Calculated properties

[r²SCAN ΔSCF] amorphous InGaZnO4, In atom (with a share of the trapped electrons; neighbours O at 2.18, 2.32 and 2.46 Å; nearest metal Zn at 3.08 Å; 2.35 Å from the defect) at an O vacancy holding two H (charge 0; as one H on metal and a hydroxyl; the missing O was bonded to 3 In; nearest metals In at 2.0 Å, In at 2.1 Å, In at 2.3 Å, Zn at 3.0 Å and Zn at 3.2 Å) (remark: not checked against measurements; a learned potential made the glass; it may ionize in a larger cell; includes a lasting rearrangement of the glass): ΔBE(In 3d) relative to the In mean in the defect-free film = -0.89 eV